Compound; Space group; Case; Method; Electron effective mass [electron masses]
InSH; Pm; +2% uniaxial strain along [001]; HSE06+D3; 0.31